DFT results

## KLiTe (P4/nmm), neutral Te vacancy, under -1% of biaxial strain in the (001) plane, 24-atom cell, from the pure elements
SevenNet-0 (machine-learned potential) results
formation energy: 2.19 eV

## magnesium metasilicate (MgSiO3) (R32), neutral O vacancy defect (next to 2 Mg and 2 Si), 40-atom simulation cell, with respect to the elemental phases
PBE results
formation energy: 6.02 eV

## WTaS2Se2 (P-6m2), neutral Se vacancy defect, 24-atom simulation cell, with respect to the elemental phases
LDA results
remark: doubtful: it includes the strain energy of another functional's geometry
formation energy: 2.55 eV

## ordered Sn0.2Si0.8C (R3m), neutral Sn on the Si site (site 1 of 4), 40-atom simulation cell, with respect to the elemental phases
SevenNet-l3i5 (machine-learned potential) results
formation energy: 2.63 eV

## Al3N2P (Imm2), neutral Li interstitial, 30-atom cell, from the pure elements
PET-OMat-S (machine-learned potential) results
formation energy: 0.77 eV

## zinc rhodium oxide spinel, neutral Rh on the Zn site, 56-atom simulation cell, with respect to the elemental phases
PBE results
formation energy: 3.27 eV

## Si4Ge3C (P-43m), neutral Si on the C site, 32-atom simulation cell, with respect to the elemental phases
PBEsol results
remark: doubtful: it includes the strain energy of another functional's geometry
formation energy: -1.90 eV

## tungsten vanadium sulfide W3VS8 (Pmm2), neutral W self-interstitial, 24-atom simulation cell, with respect to the elemental phases
PET-MAD-S 1.6 (machine-learned potential) results
remark: doubtful: it includes the strain energy of another functional's geometry
formation energy: 1.45 eV

## calcium cadmium oxide CaCdO2 (P4/mmm), neutral O vacancy defect (next to 4 Ca and 2 Cd), 32-atom simulation cell, with respect to the elemental phases
LDA results
remark: doubtful: it includes the strain energy of another functional's geometry
formation energy: 4.97 eV

## GaB2As3 (P3m1), neutral H interstitial, 24-atom cell, from the pure elements
optB88-vdW results
remark: doubtful: it includes the strain energy of another functional's geometry
formation energy: 1.35 eV

## AlGa4PSb4 (Cm), neutral Sb vacancy defect (site 3 of 4), 30-atom simulation cell, with respect to the elemental phases
PBE results
remark: doubtful
formation energy: 2.46 eV

## ordered In0.5Al0.5P (P-4m2), neutral P vacancy defect, 32-atom simulation cell, with respect to the elemental phases
RPBE results
remark: doubtful: it includes the strain energy of another functional's geometry
formation energy: 2.89 eV